DFT results

1. cubic Cs3BiO3 (No. 198): the Bethe-Salpeter equation (on r2SCAN's bands, from G0W0's gap) computed energy of the lowest optically active exciton (with Eg from G0W0) 3.94 eV